With DFT (r2SCAN), we obtain for monoclinic Cu₂GeS₃ (space group Cc, no. 9) a mean Cu–neighbor distance (4 nearest neighbors) of 2.286 Å. With DFT (r2SCAN), we obtain for CuAgSi₄P₆ (space group Cm, no. 8) a mean Cu–neighbor distance (4 nearest neighbors) of 2.288 Å and a mean Ag–neighbor distance (4 nearest neighbors) of 2.437 Å. With hybrid DFT (HSE06), we obtain for CuAlSTe (space group Cc, no. 9) a mean Cu–neighbor distance (4 nearest neighbors) of 2.476 Å. Calculations on CuAg5As2S8 (space group C2) with DFT (r2SCAN) yield a mean Cu–neighbor distance (4 nearest neighbors) of 2.293 Å and a mean Ag–neighbor distance (4 nearest neighbors) of 2.547 Å. With DFT (PBEsol), we obtain for Cu3AgZn2Zr2Se8 (space group C2) a mean Cu–neighbor distance (4 nearest neighbors) of 2.399 Å and a mean Ag–neighbor distance (4 nearest neighbors) of 2.608 Å. Calculations on CuAgZnSnS₄ (space group P2₁, no. 4) with DFT (r2SCAN) yield a mean Cu–neighbor distance (4 nearest neighbors) of 2.296 Å and a mean Ag–neighbor distance (4 nearest neighbors) of 2.552 Å. With DFT (r2SCAN), we obtain for CuAg₃Hf₂P₄ (space group Cm, no. 8) a mean Cu–neighbor distance (4 nearest neighbors) of 2.414 Å and a mean Ag–neighbor distance (4 nearest neighbors) of 2.611 Å. Calculations on Fe₃CuSb₄Te₄ (space group Pm, no. 6) with DFT (PBEsol) (remark: not the ground state) yield a mean Cu–neighbor distance (4 nearest neighbors) of 2.522 Å and a mean Fe–neighbor distance (4 nearest neighbors) of 2.476 Å. With DFT (PBEsol), we obtain for Li₃CuAgO₄ (space group Cm, no. 8) a mean Cu–neighbor distance (4 nearest neighbors) of 1.909 Å and a mean Ag–neighbor distance (4 nearest neighbors) of 2.043 Å.